| Compound | System | Theory | Remark | Result |
|---|---|---|---|---|
| dissociation of adsorbed Si2Cl6 into adsorbed SiCl2SiCl3 and Cl on the Si-terminated C54-TiSi2(111) surface precovered with 3.7 CH3CH(CH3)O/nm² | in-plane cell area 1.36 nm² | optB88-vdW//rev-vdW-DF2 | the same calculation in rev-vdW-DF2 missed its lab check on clean surfaces' barriers; the surface itself rearranges; the barrier may be too low, as DFT didn't follow the whole path | activation barrier from the adsorbed reactant 0.79 eV; energy of the transition state relative to the gas-phase reactant -0.02 eV |
| surface reaction Si2H6* → SiH3SiH2* + H* on silicon-terminated NiSi2(111) precovered with 1.7 PF3/nm² | in-plane cell area 1.15 nm² | r²SCAN+rVV10//rev-vdW-DF2 | the same calculation in rev-vdW-DF2 missed its lab check on clean surfaces' barriers | activation barrier from the adsorbed reactant 0.56 eV; energy of the transition state relative to the gas-phase reactant 0.17 eV; energy of the transition state less that on the clean surface, both relative to the gas -0.05 eV |
| reaction cyclo[CH2CH2CHCHCH]* → CpH* + H* on Al/Cu-terminated θ-CuAl2(101) | - | optB88-vdW//rev-vdW-DF2 | the same calculation in rev-vdW-DF2 missed its lab check | activation barrier from the adsorbed reactant 0.88 eV |
| the reaction CH3CH(CH3)OH* → CH3CH(CH2)OH* + H* on Ru(0001) precovered with 9.8 CO per nm² | 1.02 nm² cell | rev-vdW-DF2 | this method missed its lab check on clean surfaces' barriers | activation barrier from the adsorbed reactant 1.01 eV; energy of the transition state less that on the clean surface, both relative to the gas 0.28 eV |
| SiF2CH3(ads) → SiFCH3(ads) + F(ads) on Si-terminated Mo5Si3(110) | - | optB88-vdW//rev-vdW-DF2 | the same calculation in rev-vdW-DF2 missed its lab check | activation barrier from the adsorbed reactant 0.53 eV |
| the reaction Ni(Me-amd)2* → Ni(CH3NC(CH3)NCH2)(Me-amd)* + H* on Ni/Si-terminated NiSi(111) precovered with 7.8 Ni per nm² | 1.54 nm² cell, Me-amd: N,N'-dimethylacetamidinate | RPBE//rev-vdW-DF2 | the surface itself rearranges | activation barrier from the adsorbed reactant 1.25 eV; energy of the transition state relative to the gas-phase reactant -1.10 eV; energy of the transition state less that on the clean surface, both relative to the gas -0.14 eV |
| the reaction HN(CH3)2* → N(CH3)2* + H* on Co/Si-terminated CoSi2(110) | - | optB88-vdW//rev-vdW-DF2 | the same calculation in rev-vdW-DF2 missed its lab check | activation barrier from the adsorbed reactant 1.05 eV; energy of the transition state relative to the gas-phase reactant -0.26 eV |
| the reaction Ni(CH2CHCH2)(Cp)* → Ni(cyclo[CCHCHCHCH])(CH2CHCH2)* + H* on Al/Ni-terminated NiAl(110) precovered with 3.0 (Cp) per nm² | 1.64 nm² cell | optB88-vdW//rev-vdW-DF2 | the same calculation in rev-vdW-DF2 missed its lab check on clean surfaces' barriers | activation barrier from the adsorbed reactant 1.76 eV; energy of the transition state relative to the gas-phase reactant 1.05 eV |
| the reaction AlCl3* → AlCl2* + Cl* on Al-terminated RuAl(100) precovered with 13.0 F per nm² | 1.07 nm² cell | rev-vdW-DF2 | this method missed its lab check on clean surfaces' barriers; the surface itself rearranges; the layer rearranges into a higher form than its reference, and a lower one may exist; the barrier may be too high, as the path starts above the reactants' lowest state; the saddle has no imaginary mode on a rigid slab | activation barrier from the adsorbed reactant 0.37 eV |
| reaction Al(CH3)* → Al* + CH3* on Al/Rh-terminated RhAl(110) precovered with 5.9 P per nm² | in-plane cell area 1.01 nm² | r²SCAN+rVV10//rev-vdW-DF2 | the same calculation in rev-vdW-DF2 missed its lab check on clean surfaces' barriers; the surface itself rearranges; the barrier may be too low, as DFT didn't follow the whole path | activation barrier from the adsorbed reactant 1.69 eV; reverse activation barrier from the separately adsorbed products 1.59 eV; energy of the transition state less that on the clean surface, both relative to the gas 0.00 eV |
| reaction AlH3(N(CH3)3)* → AlH2(N(CH3)3)* + H* on Al-terminated Al3Ti(110) precovered with 3.6 CH3CH(CH3)O per nm² | in-plane cell area 1.4 nm² | r²SCAN+rVV10//rev-vdW-DF2 | the same calculation in rev-vdW-DF2 missed its lab check on clean surfaces' barriers; the layer rearranges into a higher form than its reference, and a lower one may exist | activation barrier from the adsorbed reactant 0.09 eV; energy of the transition state relative to the gas-phase reactant -0.93 eV; energy of the transition state less that on the clean surface, both relative to the gas 0.69 eV |
| the reaction Rh(cod)(Cp)* → Rh(cyclo[CCHCHCHCH])(cod)* + H* on Rh(211) precovered with 7.9 O per nm² | 1.78 nm² cell, cod: 1,5-cyclooctadiene | r²SCAN+rVV10//rev-vdW-DF2 | the same calculation in rev-vdW-DF2 missed its lab check on clean surfaces' barriers; the surface itself rearranges; the layer rearranges into a higher form than its reference, and a lower one may exist; an adsorbate's ring lies on the surface, and has nearly left its metal; the slab's lower magnetic state isn't used | activation barrier from the adsorbed reactant 1.12 eV |
| bond scission of adsorbed AlHCl2 that gives AlHCl* and Cl* on cobalt (0001) | - | r²SCAN+rVV10//rev-vdW-DF2 | the same calculation in rev-vdW-DF2 missed its lab check; a bond is so stretched that an adsorbate may be little more than its pieces; the saddle has no imaginary mode on a rigid slab | activation barrier from the adsorbed reactant 0.07 eV |
| the reaction CH3NCH* → CH2NCH* + H* on Si-terminated IrSi(011) (axes b < a < c) precovered with 7.6 Si per nm² | 1.57 nm² cell | optB88-vdW//rev-vdW-DF2 | the same calculation in rev-vdW-DF2 missed its lab check on clean surfaces' barriers; the surface itself rearranges | activation barrier from the adsorbed reactant 1.13 eV; reverse activation barrier from the separately adsorbed products 0.83 eV; energy of the transition state less that on the clean surface, both relative to the gas -1.09 eV |
| reaction Al(CH3CH(CH2)CH3)2(Me-amd)* → Al(CH3CH(CH2)CH3)(Me-amd)* + CH3CH(CH2)CH3* on Al/Cu-terminated η2-CuAl(001) (axes b < c < a) | Me-amd: N,N'-dimethylacetamidinate | RPBE//rev-vdW-DF2 | the reactant is unbound in this method, so this means little | activation barrier from the adsorbed reactant 0.41 eV |
| the reaction cyclo[C(CH3)(SiI2)CHCHCHCH]* → cyclo[C(CH3)(SiI)CHCHCHCH]* + I* on Si-terminated HfSi(210) (axes b < c < a) | - | r²SCAN+rVV10//rev-vdW-DF2 | the same calculation in rev-vdW-DF2 missed its lab check | activation barrier from the adsorbed reactant 0.08 eV |
| elementary step C2* → 2C* on Ti5Si3(0001) terminated by both Si and Ti | - | optB88-vdW//rev-vdW-DF2 | the same calculation in rev-vdW-DF2 missed its lab check; the program warned about an electronic state; an adsorbed atom has sunk below the surface | activation barrier from the adsorbed reactant 0.33 eV |
| surface reaction PO(ads) → O(ads) + P(ads) on Pt(111) | - | rev-vdW-DF2 | this method missed its lab check | activation barrier from the adsorbed reactant 2.15 eV |
| iodine loss from adsorbed SiI2 (SiI2* → SiI* + I*) on the Mo/Si-terminated (110) slab of tetragonal MoSi2 | - | rev-vdW-DF2 | this method missed its lab check; the saddle has no imaginary mode on a rigid slab | activation barrier from the adsorbed reactant 0.01 eV; energy of the transition state relative to the gas-phase reactant -3.37 eV |
| the reaction (Cp)* → CHCHCHCHCH* on Cu(111) | - | optB88-vdW//rev-vdW-DF2 | the same calculation in rev-vdW-DF2 missed its lab check | activation barrier from the adsorbed reactant 2.01 eV |
| the reaction cyclo[CCCHCHCH]* → CCHCHCHC* on Mo(110) precovered with 10.7 O per nm² | 1.12 nm² cell | r²SCAN+rVV10//rev-vdW-DF2 | the same calculation in rev-vdW-DF2 missed its lab check on clean surfaces' barriers; the layer has a lower arrangement that the search missed | activation barrier from the adsorbed reactant 0.77 eV; energy of the transition state less that on the clean surface, both relative to the gas 1.09 eV |
| CH3OH* → CH2OH* + H* on D0₂₃-ZrAl3(110), Al-terminated | - | optB88-vdW//rev-vdW-DF2 | the same calculation in rev-vdW-DF2 missed its lab check | activation barrier from the adsorbed reactant 1.65 eV; energy of the transition state relative to the gas-phase reactant 0.85 eV |
| the reaction OCHCC(O)O* → CC(O)O* + HCO* on Ir(100) | - | rev-vdW-DF2 | this method missed its lab check | activation barrier from the adsorbed reactant 1.12 eV |
| the reaction Al(CH3)3* → Al(CH3)2* + CH3* on Al-terminated Al3Ta(110) precovered with 15.1 F per nm² | 1.4 nm² cell | optB88-vdW//rev-vdW-DF2 | the same calculation in rev-vdW-DF2 missed its lab check on clean surfaces' barriers; the surface itself rearranges; the layer rearranges into a lower form than its reference; the layer has a lower arrangement that the search missed; counts from the reactant's rearranged layer; the top may be too high, as its layer is in a higher form than the reactant's; the search may have missed a lower arrangement of the layer; may include a further rebuilding of the surface; the path may rise further; only an estimate, as no saddle converged | activation barrier from the adsorbed reactant 0.84 eV |